Task: estimate the r2SCAN with HSE06 band edges result for a scandium-on-magnesium substitution (Sc_Mg) in 6H-RbMgF3 (2a site (0, 0, 0), most favorable growth conditions for the defect) (remark: further charges may be stable).
Answer: formation energy E_f of the defect with charge +1 for a Fermi level at the top of the valence band -6.38 eV, formation energy E_f of the defect with charge 0 for a Fermi level at the top of the valence band 1.09 eV and formation energy E_f of the defect with charge -1 for a Fermi level at the top of the valence band 11.18 eV